With HSE06, we obtain for interstitial N paired with substitutional S on the N site in wurtzite gallium mononitride (ground-state configuration in each charge state) (remark: the pair may not be bound; not checked against measurements) a lowest principal value of the elastic dipole tensor for q = +1, E_F = E_VBM (positive = expansive) of 20.1 eV, a middle of the three eigenvalues of the elastic dipole P, charge state q = +1, Fermi level pinned at the VBM, P > 0 for expansion of 23.8 eV and a largest principal value of the elastic dipole tensor in charge state +1 with the Fermi level at the VBM (positive for lattice expansion) of 33.6 eV.
Calculations on an O vacancy paired with substitutional In on the Hf site in monoclinic hafnium(IV) oxide (ground-state configuration in each charge state) with DD-r2SCAN (remark: not checked against measurements) yield a lowest principal value of the elastic dipole tensor for q = +1, E_F = E_VBM (positive = expansive) of -2.5 eV, a middle of the three eigenvalues of the elastic dipole P, charge state q = +1, Fermi level pinned at the VBM, P > 0 for expansion of 2.6 eV and a largest principal value of the elastic dipole tensor in charge state +1 with the Fermi level at the VBM (positive for lattice expansion) of 5.1 eV.
With PBEsol, we obtain for a Sc vacancy paired with substitutional Fe on the Sc site in cubic scandium sesquioxide (lowest-energy structure on the migration pathway) (remark: a rival form or path lies close; the supercell may bias an open shell's anisotropy; not checked against measurements) a lowest principal value of the elastic dipole tensor for q = -3, E_F = E_VBM (positive = expansive) of 4.0 eV, a middle of the three eigenvalues of the elastic dipole P, charge state q = -3, Fermi level pinned at the VBM, P > 0 for expansion of 4.8 eV and a largest principal value of the elastic dipole tensor in charge state -3 with the Fermi level at the VBM (positive for lattice expansion) of 11.6 eV.
With r2SCAN, we obtain for substitutional Pt paired with substitutional Al in diamond cubic elemental silicon (ground-state configuration in each charge state) a P_min (q = 0), lowest principal value of the elastic dipole tensor P_ij (P > 0 for expansion) of -2.0 eV, an intermediate principal elastic dipole component, charge 0 (sign convention: positive = expansive) of 0.0 eV and a P_1 in the 0 charge state (elastic dipole principal values ordered P_1 ≥ P_2 ≥ P_3, positive for dilatation of the crystal) of 8.0 eV.
With r2SCAN, we obtain for Al on Ge's site next to As on Ge's site in rutile GeO2 (P42/mnm) (in its lowest form at each charge) (remark: not checked against measurements) a P_min (q = 0), lowest principal value of the elastic dipole tensor P_ij (P > 0 for expansion) of -4.0 eV, an intermediate principal elastic dipole component, charge 0 (sign convention: positive = expansive) of -2.8 eV and a P_1 in the 0 charge state (elastic dipole principal values ordered P_1 ≥ P_2 ≥ P_3, positive for dilatation of the crystal) of -1.4 eV.
With r2SCAN, we obtain for Mg on Si's site next to interstitial H in α-quartz SiO2 (P3221) (in its lowest form at each charge) (remark: not checked against measurements) a lowest principal value of the elastic dipole tensor for q = -1, E_F = E_VBM (positive = expansive) of 0.3 eV, a middle of the three eigenvalues of the elastic dipole P, charge state q = -1, Fermi level pinned at the VBM, P > 0 for expansion of 2.4 eV and a largest principal value of the elastic dipole tensor in charge state -1 with the Fermi level at the VBM (positive for lattice expansion) of 9.5 eV.
With HSE06, we obtain for substitutional F on the C site paired with substitutional Al on the Si site in 4H-carborundum (#186) (ground-state configuration in each charge state) (remark: not checked against measurements) a lowest principal value of the elastic dipole tensor for q = +2, E_F = E_VBM (positive = expansive) of 4.8 eV, a middle of the three eigenvalues of the elastic dipole P, charge state q = +2, Fermi level pinned at the VBM, P > 0 for expansion of 10.0 eV and a largest principal value of the elastic dipole tensor in charge state +2 with the Fermi level at the VBM (positive for lattice expansion) of 13.8 eV.
With HSE06, we obtain for interstitial Pt in wurtzite ZnO (P63mc) (in the lowest form on its migration path) (remark: a rival form or path lies close; not checked against measurements) a P_min (q = 0), lowest principal value of the elastic dipole tensor P_ij (P > 0 for expansion) of 13.9 eV, an intermediate principal elastic dipole component, charge 0 (sign convention: positive = expansive) of 19.2 eV and a P_1 in the 0 charge state (elastic dipole principal values ordered P_1 ≥ P_2 ≥ P_3, positive for dilatation of the crystal) of 21.8 eV.
With HSE06, we obtain for substitutional Zr on the Al site paired with substitutional Zr on the Al site in wurtzite aluminium nitride (#186) (ground-state configuration in each charge state) (remark: the spin is unsure; not checked against measurements) a P_min (q = 0), lowest principal value of the elastic dipole tensor P_ij (P > 0 for expansion) of 11.0 eV, an intermediate principal elastic dipole component, charge 0 (sign convention: positive = expansive) of 30.9 eV and a P_1 in the 0 charge state (elastic dipole principal values ordered P_1 ≥ P_2 ≥ P_3, positive for dilatation of the crystal) of 31.3 eV.